Calculated properties

[r2SCAN+U] KFePdF6 [I4/mmm, tetragonal]: magnetic moment = 0.00 Bohr magnetons per atom
[r2SCAN] AlSi6 [Cmmm, orthorhombic]: volume per atom = 19.6 Å³ per atom
[r2SCAN] MoC [I41md, tetragonal]: compression modulus = 368 GPa
[r2SCAN] Ga2ZrO3 [P21/c, monoclinic]: volume per atom = 14.0 Å³ per atom